First-principles data

1. F occupying the oxygen site in amorphous 4:2:3 In-Ga-Zn oxide, charge -1, as a fluoride ion, with two electrons trapped near it, with F bonded to In at 2.07 Å, In at 2.21 Å, In at 2.26 Å: r²SCAN (remark: a learned potential made the glass; in a larger cell the conduction band may take its electrons) highest harmonic LVM wavenumber of the defect in a rigid host 472 cm-1, Bader charge q$_{Bader}$ of that F -0.81 e
2. F occupying the oxygen site in amorphous 2:1:1 In-Ga-Zn oxide, charge state +1, fluoride ion, F–In bond lengths 2.11, 2.14 and 2.65 Å: r²SCAN (remark: a learned potential made the glass) highest harmonic LVM wavenumber of the defect in a rigid host 459 cm-1, Bader charge q$_{Bader}$ of that F -0.80 e
3. N on O's site in amorphous In-Ga oxide (In:Ga = 1:5), charge -1, as a nitride ion, with N bonded to Ga at 1.80 Å, Ga at 1.82 Å, Ga at 1.85 Å: r²SCAN (remark: a learned potential made the glass) highest harmonic LVM wavenumber of the defect in a rigid host 843 cm-1, Bader charge q$_{Bader}$ of that N -1.63 e
4. interstitial O in amorphous InGaZnO4 of low density (5.53 g/cm³), charge -2, as an oxide ion, with O bonded to Zn at 1.95 Å, In at 2.06 Å, In at 2.18 Å: r²SCAN (remark: a learned potential made the glass) highest harmonic LVM wavenumber of the defect in a rigid host 534 cm-1, Bader charge q$_{Bader}$ of that O -1.28 e
5. Cl on O's site in amorphous In-Ga oxide (In:Ga = 1:2), charge +1, as a chloride ion, with Cl bonded to Ga at 2.31 Å, Ga at 2.43 Å, Ga at 2.53 Å: r²SCAN (remark: a learned potential made the glass) highest harmonic LVM wavenumber of the defect in a rigid host 287 cm-1, Bader charge q$_{Bader}$ of that Cl -0.64 e
6. Cl occupying the oxygen site in amorphous 1:3:6 In-Ga-Zn oxide, charge -1, as a chloride ion, with two electrons trapped near it, with Cl bonded to In at 2.69 Å, In at 2.69 Å, Zn at 2.79 Å, In at 2.92 Å, In at 2.98 Å: r²SCAN (remark: a learned potential made the glass) highest harmonic LVM wavenumber of the defect in a rigid host 214 cm-1, Bader charge q$_{Bader}$ of that Cl -0.71 e
7. N_O in amorphous In-Zn oxide (In:Zn = 2:1), q = -1, nitride configuration, d(N–Zn) = 2.02 Å, d(N–In) = 2.11, 2.12, 2.14 Å: r²SCAN (remark: a learned potential made the glass; in a larger cell the conduction band may take its electrons) highest harmonic LVM wavenumber of the defect in a rigid host 660 cm-1, Bader charge q$_{Bader}$ of that N -1.55 e
8. F on O's site in amorphous In-Ga-Zn oxide (In:Ga:Zn = 2:2:1), charge +1, as a fluoride ion, with F bonded to Ga at 1.94 Å, Zn at 2.27 Å, In at 2.44 Å: r²SCAN (remark: a learned potential made the glass) highest harmonic LVM wavenumber of the defect in a rigid host 394 cm-1, Bader charge q$_{Bader}$ of that F -0.81 e